First-principles data

At the GW (G0W0 from PBE) level, monoclinic ordered Ga0.5Al0.5As0.75Sb0.25 (Pm, #6) shows a calculated E_g of 1.30 eV.
At the revPBE level, cubic Ag2Te (silver(I) telluride) (F-43m, #216) (external pressure of 0.5 GPa) (remark: doubtful: the average over energy may be far from the value at the Fermi level itself, and can even change the other way) shows a near-Fermi-level density of states (DOS, window half-width ≈ 0.2 eV) of 0.099 states/eV per atom.
According to rVV10, tetragonal ordered Hg0.5Zn0.5SnO2 (P4/nmm, #129) has a near-Fermi-level density of states (DOS, window half-width ≈ 0.4 eV) of 0.201 states/eV per atom.
According to HSEsol, trigonal PbZrN2 (P3m1, #156) (external pressure of 1.5 GPa) has a calculated direct band gap of 1.481 eV.